rev-vdW-DF2 run on Al(CH3)3Cl/NiAl(110) with mixed Al/Ni termination finished: Bader charge on the adsorbate (net) = -0.78 e, ΔΦ_ads at an area of 0.94 nm² per adsorbate = -0.26 eV, highest harmonic vibrational frequency of the adsorbate = 3060 cm-1
PBE0-D3(BJ)//ωB97X-D3(BJ) run on gas-phase dissociative electron attachment e⁻ + AlMe2(NSi2H6) → AlMe2 + NSi2H6⁻ (remark: not checked against measurements) finished: thermochemical threshold Eth(0 K) = 1.89 eV
rev-vdW-DF2//r²SCAN+rVV10 run on amorphous SiO2 surface with an OH density of 4.1 nm⁻², HfCl4 adsorbed on a full inhibitor layer of trimethoxy(propyl)silane (bound by Si(nPr)(OMe)3 + H* → SiC5H13O2* + CH4O; 2.8 per nm²), slab cell with a surface area of 1.45 nm² (remark: not checked against measurements; one patch of a glass that a learned potential made; the slab has a lower form) finished: molecular ΔE_ads (negative for binding) = -0.78 eV
rev-vdW-DF2 run on cyclo[C(CH)CHCHCHCH]/δ-Ni2Si(100), Ni-terminated (axes b < a < c) finished: shortest adsorbate-to-substrate C–Si bond distance = 1.88 angstrom, shortest adsorbate-to-substrate C–Ni bond distance = 2.01 angstrom, length of the longest C-C bond within the adsorbed species = 1.49 angstrom
DFT-r2SCAN run on In-Ga-O in the amorphous phase (In:Ga at. ratio 2:1), O atom (bonded to 4 In; 3.70 Å from the defect) at an O vacancy (charge +2; the missing O was bonded to 3 In and 1 Ga; nearest metals Ga at 2.1 Å, In at 2.4 Å, In at 2.6 Å, Ga at 3.2 Å and In at 3.3 Å) (remark: not checked against measurements; a learned potential made the glass; without the cell's charged background, about 0.2 eV higher per unit of positive charge; with the core hole its sign may differ) finished: initial-state O 1s core-level binding energy shift relative to the O average in the defect-free film = -0.04 eV, initial-state contribution to the O 1s binding energy shift, referenced to the same atom with no defect present = -0.09 eV
ωB97M-V without VV10//ωB97X-D3(BJ) run on gaseous Zn(OiPr)2, name: diisopropoxozinc (remark: not checked against measurements) finished: mean static electronic polarisability = 15.9 Å³
ωB97M-V//r²SCAN+rVV10 run on hydroxylated m-ZrO2(-111) with 4.5 bridging OH/nm², reaction O-H* + Zr(NMe2)4 → O-Zr(NMe2)3* + HNMe2 (Zr(NMe2)4 = tetrakis(dimethylamido)zirconium), slab cell with a surface area of 1.33 nm² (remark: r2SCAN+rVV10 missed its lab check on barriers; a lower path may exist; includes a rearrangement of the surface) finished: energy barrier with respect to the adsorbed state = 0.61 eV
DFT-PBEsol run on elemental ruthenium (No. 194), interstitial oxygen at the basal-plane ⟨a⟩-type edge dislocation, dislocation with 1/3⟨11-20⟩ Burgers vector on the (0001) slip plane, line parallel to ⟨1-100⟩, supercell length 9.3 Å per defect along the line (remark: the same calculation in r2SCAN missed its lab check in other metals) finished: defect–dislocation interaction energy, with attraction counted as positive = 2.64 eV
LAK on r²SCAN geometries run on InGaZnO4 in the amorphous phase, O atom (bonded to 1 In and 2 Ga; 2.96 Å from the defect) at interstitial H (charge -1; as a hydroxyl; nearest metals Ga at 2.2 Å, Ga at 2.5 Å, Ga at 2.7 Å, Zn at 2.8 Å and In at 3.0 Å) (remark: such values missed their lab check; a learned potential made the glass; metals trap two of the electrons, and in HSE06 such forms are almost never as stable as charge +1; includes a lasting rearrangement of the glass) finished: C_Q(¹⁷O) = 4.81 MHz
r²SCAN+rVV10 run on Ruddlesden-Popper Sr3Ti2O7 with 1 Sr replaced by Pb per 2 formula units, stress-free, space group P1, the ideal Ruddlesden-Popper cell's axes a ≤ b (remark: not checked against measurements; the cell is polar, so this may be a frozen ferroelectric's response; includes local shifts around the defects) finished: polarization P from ionic displacements and formal charges = 7.3 μC/cm2
r²SCAN-D4//ωB97X-D3(BJ) run on Zn(C2H5)2···H pre-reaction complex for gas-phase abstraction leading to Zn(C2H4)(C2H5) + H2, S = 1/2 (remark: not checked against measurements) finished: enthalpy change from the free reactants at 298 K = -89.3 kJ/mol
DFT-r2SCAN run on 4H-SiC:P (P63mc, 1.56% of C sites, [P] = 7.6×10²⁰ cm⁻³), periodic supercell, dopant charge state q = 0, h site next to 4 Si, undoped r2SCAN cell parameters, site point group 3m, SOC not included (remark: not checked against measurements; another form is close in energy, and other methods may prefer it) finished: penetration of the Fermi level into the rigid conduction band of the undoped host filled with as many electrons = 0.290 eV, electronic density of states at EF from the undoped band structure, rigidly filled with the same number of conduction electrons = 5.7e+21 per eV per cm³